Calculated properties

Sr2ZnTeO6 [Fm-3m] / DFT (PBE) / modulus of rigidity (Hill average): 60.00 GPa / VRH Young's modulus: 153.2 GPa / elastic tensor component C11: 175.6 GPa / elastic tensor component C12: 83.84 GPa / elastic tensor component C44: 71.82 GPa / Poisson's ratio ν_H in the Hill approximation: 0.277
SnSi2Ge [Fmm2] / DFT (PBEsol) / modulus of rigidity (Hill average): 32.06 GPa / VRH Young's modulus: 82.45 GPa / mixing enthalpy with respect to Fmm2 SnSi3 and Fmm2 SnGe3: 6.965 meV/atom / Poisson's ratio ν_H in the Hill approximation: 0.286 / empirical-model Hv: 4.841 GPa / speed of sound (longitudinal, polycrystalline): 5.130 km s⁻¹
Ga4PSb3 [Amm2] / DFT (PBEsol) (remark: doubtful) / modulus of rigidity (Hill average): 31.75 GPa / VRH Young's modulus: 80.31 GPa / Poisson's ratio ν_H in the Hill approximation: 0.265 / empirical-model Hv: 4.794 GPa / speed of sound (longitudinal, polycrystalline): 4.316 km s⁻¹ / isotropic aggregate V_S: 2.441 km s⁻¹
Ta2NbV3N6 [P-6] / PET-MAD-S 1.6 (machine-learned potential) / modulus of rigidity (Hill average): 192.2 GPa / VRH Young's modulus: 477.6 GPa / elastic tensor component C11: 551.3 GPa / elastic tensor component C12: 222.7 GPa / elastic tensor component C13: 136.8 GPa / elastic tensor component C33: 684.4 GPa
monoclinic KH2P [P21/m] / MACE-MPA-0+D3(BJ) (machine-learned potential) / modulus of rigidity (Hill average): 7.95 GPa / VRH Young's modulus: 21.27 GPa / highest Γ-point phonon frequency of the simulation cell: 2233 1/cm / Poisson's ratio ν_H in the Hill approximation: 0.338 / speed of sound (longitudinal, polycrystalline): 4.422 km s⁻¹ / isotropic aggregate V_S: 2.187 km s⁻¹
cubic Pb4Te3S [Pm-3m] / DFT (r2SCAN) / modulus of rigidity (Hill average): 27.22 GPa / VRH Young's modulus: 68.34 GPa / Poisson's ratio ν_H in the Hill approximation: 0.255 / speed of sound (longitudinal, polycrystalline): 3.248 km s⁻¹ / isotropic aggregate V_S: 1.862 km s⁻¹ / elastic Debye temperature θ_D: 192.2 K
trigonal InGaNAs [P3m1] / PET-OMAD-S (machine-learned potential) / modulus of rigidity (Hill average): 35.90 GPa / VRH Young's modulus: 94.80 GPa / elastic tensor component C11: 155.4 GPa / elastic tensor component C12: 63.63 GPa / elastic tensor component C13: 43.10 GPa / elastic tensor component C33: 181.8 GPa
rhombohedral Ga4Al4N4AsP3 [R3m] / MACE-MPA-0 (machine-learned potential) / modulus of rigidity (Hill average): 39.76 GPa / VRH Young's modulus: 103.9 GPa / elastic tensor component C11: 139.5 GPa / elastic tensor component C12: 62.42 GPa / elastic tensor component C13: 52.99 GPa / elastic tensor component C33: 194.7 GPa
tetragonal Pb3SnSeTe3 [P4/mmm] / SevenNet-0 (machine-learned potential) / modulus of rigidity (Hill average): 20.93 GPa / VRH Young's modulus: 53.44 GPa / elastic tensor component C11: 65.76 GPa / elastic tensor component C12: 40.96 GPa / elastic tensor component C13: 10.77 GPa / elastic tensor component C33: 102.1 GPa
monoclinic Cd2ZnHgSSe3 [Pm] / MACE-MPA-0 (machine-learned potential) / modulus of rigidity (Hill average): 15.26 GPa / VRH Young's modulus: 41.10 GPa / highest Γ-point phonon frequency of the simulation cell: 255.5 1/cm / mixing enthalpy with respect to Pm Cd2Hg2SSe3 and Pm Cd2Zn2SSe3: -0.241 meV/atom / Poisson's ratio ν_H in the Hill approximation: 0.347 / speed of sound (longitudinal, polycrystalline): 3.377 km s⁻¹
orthorhombic In3Al2As2Sb3 [Imm2] / DFT (PBE) / modulus of rigidity (Hill average): 24.80 GPa / VRH Young's modulus: 63.03 GPa / Poisson's ratio ν_H in the Hill approximation: 0.271 / empirical-model Hv: 3.745 GPa / speed of sound (longitudinal, polycrystalline): 4.019 km s⁻¹ / isotropic aggregate V_S: 2.254 km s⁻¹
tetragonal SrHfZn2 [P4/mmm] / MACE-MPA-0 (machine-learned potential) / modulus of rigidity (Hill average): 31.88 GPa / VRH Young's modulus: 78.73 GPa / elastic tensor component C11: 73.73 GPa / elastic tensor component C12: 32.93 GPa / elastic tensor component C13: 33.04 GPa / elastic tensor component C33: 105.6 GPa
cubic antiperovskite Ca3GeO [Pm-3m] / PBEsol+D3 (remark: doubtful) / modulus of rigidity (Hill average): 56.69 GPa / VRH Young's modulus: 133.0 GPa / elastic tensor component C11: 145.2 GPa / elastic tensor component C12: 28.95 GPa / elastic tensor component C44: 55.77 GPa / Poisson's ratio ν_H in the Hill approximation: 0.173
GeSb2S2Te2 [R3m] / rVV10 / modulus of rigidity (Hill average): 20.15 GPa / VRH Young's modulus: 51.16 GPa / elastic tensor component C11: 79.19 GPa / elastic tensor component C12: 28.00 GPa
rhombohedral Al2S3 [R-3c] / r²SCAN+rVV10 / modulus of rigidity (Hill average): 60.51 GPa / VRH Young's modulus: 153.0 GPa / elastic tensor component C11: 196.3 GPa / elastic tensor component C12: 73.42 GPa / elastic tensor component C13: 58.77 GPa / elastic tensor component C33: 200.6 GPa
rhombohedral Y4AlGaN6 [R3] / PET-OMat-S+D3(BJ) (machine-learned potential) / modulus of rigidity (Hill average): 36.43 GPa / VRH Young's modulus: 99.54 GPa / elastic tensor component C11: 176.5 GPa / elastic tensor component C12: 123.4 GPa / elastic tensor component C13: 106.0 GPa / elastic tensor component C33: 126.6 GPa